Computed values

When cubic MoZn4Zr (F-43m) (+1% biaxial strain in the (111) plane) is calculated with HSEsol, the average volume per atom is 14.9 Å³/atom. We ran TPSS on tetragonal ordered TiPtGe0.5Si0.5 (P-4m2) and found that its average volume per atom is 17.2 Å³/atom.